carbon (C) [Fd-3m], As dopant at an C lattice site, 1/2⟨110⟩{001} Lomer edge dislocation,, Burgers vector 1/2⟨110⟩, line along ⟨110⟩, glide plane (001), core structure: 5/7 ring, one defect per 10.1 Å of line / r2SCAN (remark: the crystal between the cell's cores is strongly sheared) / distance from As to its nearest atom (at the core, charge +1): 1.84 Å / Löwdin charge of As (at the core, charge +1): 1.11 e / distance of its best site from the core's centre (charge +1): 1.4 Å / excess Voronoi volume of its best site in the clean core (charge +1): 29.4 %
amorphous In-Ga-Zn oxide (In:Ga:Zn = 1:1:4), O atom (bonded to 4 Zn; 2.53 Å from the defect) at an O vacancy holding one H (charge -1; as H on metal; the missing O was bonded to 4 Zn; nearest metals Zn at 1.5 Å, Zn at 1.7 Å, In at 2.1 Å, Zn at 2.7 Å and Zn at 3.3 Å) / LAK on r²SCAN geometries (remark: such values missed their lab check; a learned potential made the glass; it may ionize in a larger cell; metals trap two of the electrons, and in HSE06 such forms are almost never as stable as charge +1) / quadrupole coupling C_Q of ¹⁷O: -1.18 MHz
wurtzite AlN with Mg on 4.17% of the cation sites and O on 4.17% of the anion sites, stress-free, one quasi-random Al46Mg2N46O2 cell / r²SCAN+rVV10 / mean Born effective charge of O (perpendicular to c): -2.19 e / mean Born effective charge of O (along c): -2.50 e
diamond cubic silicon, F_i-S_Si, charge +1, atom: Si with 1 S at 2.30 Å and 3 Si at 2.34 to 2.37 Å, 2.3 Å from the defect / PBEsol ΔSCF on r²SCAN geometries (remark: such values missed their lab check; one k-point can split like atoms by about 0.3 eV; the frozen core may make Si's shifts 10 to 20% too large) / core-level Si 2p binding-energy shift (relative to the perfect crystal): 0.94 eV